Computed values

| Formula | Symmetry | System | Theory | Remark | Result |
|---|---|---|---|---|---|
| the gas-phase silylation SiH2Cl2 + SiH4 → SiH3SiH2Cl + HCl | - | - | CCSD(T)//ωB97X-D3(BJ) | not checked against measurements | ΔrH(298 K) 96.6 kJ/mol |
| interstitial O2 in amorphous InGaZnO_x (In:Ga:Zn = 4:1:1) | - | - | r²SCAN | a learned potential made the glass; not checked against measurements, and a related check on crystals missed | standard deviation over sites beside voids of the effective correlation energy U 0.39 eV |
| amorphous oxide of In and Zn in the atomic ratio 1:3 | - | Zn atom (bonded to 4 O; 3.74 Å from the defect) at an O vacancy (charge 0; the missing O was bonded to 2 In and 2 Zn; nearest metals Zn at 1.5 Å, In at 1.9 Å, In at 2.4 Å, Zn at 2.6 Å and Zn at 3.0 Å) | LAK on r²SCAN geometries | such values missed their lab check; a learned potential made the glass; it may ionize in a larger cell; includes a lasting rearrangement of the glass | ⁶⁷Zn quadrupole coupling C_Q (eQV_zz/h) -25.5 MHz |
| interstitially incorporated Pb in amorphous Al2O3 | - | charge state +1, averaged over the lowest-energy site in each cell | r²SCAN | this method missed its lab check; a learned potential made the glass | distance from Pb to its nearest neighbor 2.40 Å |
| second transition state in the aqueous cleavage of the Ge-H bond of Ge(GeH3)(OH)2-H (a cluster model of germanium) by F⁻ | - | 3 further explicit waters, etchant at 1 mol/L, associative path; at this point: Ge-H breaks | ωB97M-V/SMD//B3LYP-D4 | - | Ge–H(leaving group) Wiberg bond index 0.06; IAO charge on the central Ge atom 1.37 e; partial charge on the leaving hydrogen from intrinsic atomic orbital analysis -0.48 e |
| a vacancy of O at the 180° domain wall on (010) in polar orthorhombic (Pca21) HfO2 | - | with the tetragonal pattern kept and the polar layers in register, charge +2, defect at (0.25, 0.75, 0.25) of the non-polar parent's cell, 3-fold O site, one defect per 53 Å² of wall, wall moving with oxygen staying in its cation tetrahedron | HSE06 on r²SCAN+rVV10 geometries | not checked against measurements | domain-wall motion barrier without the defect, for the same wall area 0.254 eV |
| Ni2Al3 | P-3m1 | Co on Ni's site | r²SCAN + defect scattering theory | not checked against measurements | direction-averaged residual resistivity per atomic percent in the dilute limit 1.85 μΩ cm per at.%; specific residual resistivity along the a axis (dilute limit) 1.45 μΩ cm per at.%; Δρ0,c per at.% in the dilute limit 2.64 μΩ cm per at.% |
| reactant complex of the gas-phase reaction MoH2Cp2 + SiH3OH → MoH(OSiH3)Cp2 + H2 | - | singlet; second reactant: a molecular model of a lone silanol, in its smallest model; surface modeled: silica | PW6B95-D3(BJ)//ωB97X-D3(BJ) | not checked against measurements | ΔH(298 K) relative to separated reactants -34.7 kJ/mol |
| CCCCC* dissociation into CCCC* and C* on the Al-terminated Al3Ta(110) surface | - | - | RPBE//rev-vdW-DF2 | - | energy barrier for the surface reaction from the adsorbed initial state 1.56 eV |
| gas-phase reaction ZnCl(O2CH) → ZnHCl + CO2 | - | - | ωB97M-V//PBE0-D3(BJ) | not checked against measurements | ΔH_rxn at 298 K 49.3 kJ/mol; ΔrG (298 K, 1 bar) 10 kJ/mol; ΔrG (500 K, 1 bar) -18 kJ/mol; ΔrG (700 K, 1 bar) -46 kJ/mol |
| TiAlN2 | I41/amd | interstitial Pt, an ordered alloy | r²SCAN | - | partial charge on platinum from Bader analysis -0.71 e; local magnetic moment on Pt 0.0 μB; V_rel 29.0 Å3; minimum Pt-N distance 1.95 Å; minimum Pt-Al distance 2.19 Å; minimum Pt-Ti distance 2.42 Å |
| polar orthorhombic (Pca21) HfO2 with Mg on 3.12% of the cation sites and compensating vacancies on 1.56% of the O sites | - | clamped to the polar phase's (001) plane at +3% biaxial strain, in its own lowest orientation, one quasi-random Hf31MgO63 cell | HSE06 on r²SCAN+rVV10 geometries | not checked against measurements | film energy relative to the polar orthorhombic phase (Pca2_1) film -21.8 meV per formula unit |
| InGaZnO4 (amorphous, quench rate = 270 K/ps) | - | O atom (bonded to 2 In, 1 Ga and 1 Zn at 2.04 to 2.16 Å), quenched structure 1, no defects | r²SCAN | such values missed their lab check; a learned potential made the glass | ¹⁷O C_Q -1.84 MHz; EFG tensor asymmetry 0.63 |
| gaseous VOCl3 | - | name: trichlorooxovanadium | CCSD(T)//ωB97X-D3(BJ) | not checked against measurements | vertical IP 11.83 eV; adiabatic ionization potential 11.61 eV |
| reaction AlHF2(g) → AlF2(g) + H(g) | - | - | PBE0-D3(BJ)//ωB97X-D3(BJ) | not checked against measurements | BDE at 0 K 3.43 eV |
| amorphous oxide of In and Ga in the atomic ratio 3:1 | - | O atom (bonded to 3 In and 1 Ga at 2.01 to 2.28 Å), quenched structure 4, no defects | r²SCAN | such values missed their lab check; a learned potential made the glass | ¹⁷O C_Q 3.34 MHz; EFG tensor asymmetry 0.43 |
| a-Si3N4 with 4.3 NH2/nm² and 4.3 NH/nm² | - | reaction N-H* + Ru(EtCp)2 → N-Ru(EtCp)* + EtCpH (Ru(EtCp)2 = bis(ethylcyclopentadienyl)ruthenium) at a full inhibitor layer of butyltrihydroxysilane (bound by Si(nBu)(OH)3 + NH2* → SiC4H11O3* + NH3; 3.4 per nm²), less one molecule per cell,, 1.16 nm² supercell | optB88-vdW//r²SCAN+rVV10 | not checked against measurements; its edge-sharing tetrahedra may be unusually reactive; one patch of a glass that a learned potential made; the reference layer relaxed to a lower form; the slab has a lower form | E(adsorbed products) − E(separated reactants) 1.24 eV |
| polar orthorhombic ZrO2 | - | Co interstitial defect (Co_i) | r²SCAN with HSE06 band edges | a lower state may be missing; less sure for a partly filled d or f shell; the host's gap may be too narrow | acceptor ionization energy (1-/0) 4.67 eV; (1-/0) CTL below the CBM 0.83 eV |
| gas-phase dissociative electron attachment e⁻ + GaH3(OMe2) → GaH2(OMe2)⁻ (as loosely held pieces) + H | - | - | B2GP-PLYP-D3(BJ)//ωB97X-D3(BJ) | not checked against measurements | reaction threshold energy from thermochemistry at 0 K 2.72 eV |
| HF-induced splitting of Si(OH)2F-OSi(OH)3 (SiO2 model cluster) at its Si–O bond under aqueous conditions | - | plus 3 explicit H2O, etchant conc. 1 M, proceeding associatively | ωB97M-V/SMD//B3LYP-D4 | this method missed its lab check | gas-phase electronic term ΔE‡_gas of the Gibbs energy of activation at 25 °C -43.4 kJ/mol; continuum solvation contribution to ΔG‡ at 25 °C 5.4 kJ/mol; ΔZPE term of the free-energy barrier ΔG‡ at 25 °C 15.1 kJ/mol; thermal enthalpy correction to ΔG‡ (excluding ZPE) at 25 °C -5.8 kJ/mol; −TΔS‡ at 25 °C 65.8 kJ/mol |
| amorphous In-Zn oxide (In:Zn = 1:1) | - | O atom (bonded to 2 In and 2 Zn at 1.92 to 2.49 Å), defect-free, quenched sample 3 | HSE06 on r²SCAN geometries | such values missed their lab check; a learned potential made the glass | ¹⁷O C_Q 1.62 MHz |
| α-Al2O3 | R-3c | As on Al's site, charge -2, As relaxed off the site, no free-carrier scattering, 1e20 defects/cm³, averaged over directions | r²SCAN + T-matrix and Boltzmann transport | this method missed its lab check on dopants that give free carriers; the defect's scattering is probably a little low | κph at 300 K for a 20 nm phonon-boundary scattering length 9.62 W/m-K; κph at 300 K for a 100 nm phonon-boundary scattering length 14.3 W/m-K; κph at 300 K for a 1000 nm phonon-boundary scattering length 20.7 W/m-K |
| gaseous SiH3(OAc) | - | name: (acetato)silane | binary-encounter-Bethe (BEB) theory on Hartree-Fock orbitals with an ωB97M-V threshold | not checked against measurements | rate coefficient for ionization by electron impact (Maxwell–Boltzmann distribution, k_BT_e = 2 eV) 1.1e-16 m³/s; rate coefficient for ionization by electron impact (Maxwell–Boltzmann distribution, k_BT_e = 3 eV) 1.2e-15 m³/s; rate coefficient for ionization by electron impact (Maxwell–Boltzmann distribution, k_BT_e = 5 eV) 9.6e-15 m³/s; rate coefficient for ionization by electron impact (Maxwell–Boltzmann distribution, k_BT_e = 10 eV) 6e-14 m³/s |
| wurtzite BeO | P63mc | interstitial B, with the pure elements as reservoirs | r²SCAN with HSE06 band edges | a lower state may be missing; not checked against measurements | E_form (EF at midgap) 8.30 eV; thermodynamically stable charge state at EF = E_VBM + Eg/2 1 e |